DFT results

Q: What does HSE06 give for a Ge dopant on a N site (Ge_{N}) in AlN (net spin moment: 3 μB for charge +2, 2 μB for charge +1) (remark: such values missed their lab check)?
A: The relaxation energy in charge state +2, from the equilibrium geometry of charge state +1 is 0.73 eV, the Huang–Rhys factor in charge state +2, starting from the geometry of charge state +1 is 15, the effective phonon frequency ħΩ for charge state +2 in the +2/+1 configuration coordinate diagram is 39 meV, the relaxation energy in charge state +1, from the equilibrium geometry of charge state +2 is 0.77 eV, the Huang–Rhys factor in charge state +1, starting from the geometry of charge state +2 is 16 and the effective phonon frequency ħΩ for charge state +1 in the +2/+1 configuration coordinate diagram is 40 meV.

Task: estimate the PBEsol on HSE06 geometries result for a N interstitial next to a substitutional C impurity (Nᵢ–C_{Si}) in Si (charge 0, spin 1/2, about C1 symmetry, nucleus: Si with 4 Si at 2.35 to 2.37 Å, 5.09 Å from the atom with the most spin) (remark: the isotropic part lacks core polarization).
Answer: ²⁹Si isotropic hyperfine coupling constant -36.6 MHz and ²⁹Si anisotropic HFCC A_aniso (A∥ = A_iso + 2A_aniso) -1.55 MHz

Task: estimate the r2SCAN result for a free-standing 1.29 nm thick (100) film of cubic NiAl (Pm3̄m) (9 atomic planes, Al termination on each side, ordered H adsorption on the top surface at 6.1 atoms nm⁻²).
Answer: relaxed d_1,2 (top layer = 1) 1.349 Å, relaxed d_2,3 (top layer = 1) 1.479 Å and relaxed d_3,4 (top layer = 1) 1.423 Å

Task: estimate the rev-vdW-DF2 result for the reaction Ru(tmm)(CO)2* → Ru(tmm)(CO)* + CO* on Ru(0001) (tmm: trimethylenemethane) (remark: this method missed its lab check; the barrier may be too low, as DFT didn't follow the whole path).
Answer: activation energy (E_a) relative to the adsorbed reactant state 0.41 eV

Task: estimate the r²SCAN+rVV10 result for a single Ru adatom on the Co(0001) surface alloy with 25 at.% Zn in the outermost layer (remark: this method missed its lab check on metal adatoms; the added element's arrangement is assumed).
Answer: adsorption energy relative to the free atom (negative = bound) -4.901 eV

Q: What does r²SCAN+rVV10 give for a 6-atom Cu cluster on TiN(111), with a full layer of O in the places of the next N, and H on one O in three (remark: an idealized termination; this method missed its lab check; reactions weren't searched for, so a lower one may exist)?
A: The relative energy of the surface-bond-cleaving geometry versus the lowest-lying intact geometry is -0.87 eV.

Task: estimate the r²SCAN + defect scattering theory result for a substitutional P impurity (P_{Mo}) in cubic Mo (Im3̄m).
Answer: residual resistivity per atomic percent in the dilute limit 6.83 μΩ cm per at.%

Q: What does r²SCAN+rVV10 give for a free-standing (111) slab of polar orthorhombic (Pca21) ZrO₂ with 8 cation layers (polar c axis, OH⁻ groups added to the positive face and H⁺ ions to the negative face, 1 of each per 46 Å² surface cell) (remark: not checked against measurements)?
A: The average bond length in cation layer 1 from the positive polar surface is 2.149 Å, the average bond length in cation layer 2 from the positive polar surface is 2.148 Å, the average bond length in cation layer 3 from the positive polar surface is 2.149 Å, the average bond length in cation layer 4 from the positive polar surface is 2.148 Å, the average bond length in cation layer 5 from the positive polar surface is 2.148 Å and the average bond length in cation layer 6 from the positive polar surface is 2.148 Å.

Q: What does r²SCAN ΔSCF on r²SCAN+rVV10 geometries give for a Cl atom (in Cl5Si2; bonded to Si; one of 5 alike) of reacted Si2Cl6 (split into Cl5Si2 (on O) and Cl (on Ga)) on a-InGaZnO₄ (6.9 OH/nm²) (θ = 0.86 nm⁻²) (remark: its lab check passed, but had no case like this; one small patch, and a learned potential made the glass; the surface is metastable, as it has a lower form; other products may be lower)?
A: The Cl 2p3/2 BE (vs. E_vac of the adsorbate-free surface, one-point calibration to experiment) is 205.03 eV.

Task: estimate the ωB97M-V//ωB97X-D3(BJ) result for gaseous Nb(NtBu)F2 (name: (tert-butylimido)difluoroniobium) (remark: not checked against measurements).
Answer: vertical ionization potential 8.04 eV, adiabatic IP 7.67 eV, vertical electron affinity 1.17 eV, adiabatic EA 1.29 eV and vertical photodetachment energy of the anion 1.33 eV

Q: What does r²SCAN+rVV10 give for polar Pca2₁ Hf₀.₅Zr₀.₅O₂ with anion-site N at 9.38% and charge-compensating O vacancies at 4.69% of the O sites (zero stress, one Hf₁₆Zr₁₆O₅₅N₆ special quasirandom structure (SQS)) (remark: a more distorted form of the stress-free polar phase is lower)?
A: The average Bader charge of Hf is 2.69 e, the average Bader charge of Zr is 2.63 e, the average Bader charge of O is -1.36 e and the average Bader charge of N is -1.74 e.

Task: estimate the ωB97M-V/SMD//B3LYP-D4 with no outer waters result for the octahedral-to-trigonal-bipyramidal coordination change from singlet [Ga(OH)₂(H₂O)₄]⁺ to singlet [Ga(OH)₂(H₂O)₃]⁺ in water (balanced with H2O(l)) (remark: not checked against measurements).
Answer: standard-state Gibbs free energy change (25 °C) 0.0 kJ/mol